Computed values

r2SCAN+U gives Cu2FeSc3O7 (space group R3m) an elastic shear modulus of 52 GPa and a Young's modulus of elasticity of 142 GPa.

r2SCAN+U predicts that MnFeF6 (space group P21/c) has an elastic shear modulus of 34 GPa and a Young's modulus of elasticity of 69 GPa.